{"compound": "SbSiTe3", "space_group": "#8", "method": "OFR2", "remark": "doubtful: it includes the strain energy of another functional's geometry", "energy difference ΔE with respect to the Cm arrangement having 33% dissimilar-atom pairs [meV/atom]": -0.013}
{"compound": "HgMg3S6Zn2", "space_group": "#1", "system": "P1 ordering, 47% unlike pairs", "method": "PET-MAD-S 1.6 (machine-learned potential)", "energy difference ΔE with respect to the Cm arrangement having 33% dissimilar-atom pairs [meV/atom]": 0.809}
{"compound": "AsIn3NSb", "space_group": "#8", "system": "Cm ordering, 56% unlike pairs", "method": "DFT (LDA)", "remark": "doubtful: it includes the strain energy of another functional's geometry", "energy difference ΔE with respect to the Cm arrangement having 33% dissimilar-atom pairs [meV/atom]": -45.51}
{"compound": "Au2PbSn3Sr3", "space_group": "#1", "system": "P1 ordering, 50% unlike pairs", "method": "DFT-HSE06", "remark": "doubtful: it includes the strain energy of another functional's geometry", "energy difference ΔE with respect to the Cm arrangement having 33% dissimilar-atom pairs [meV/atom]": -5.849}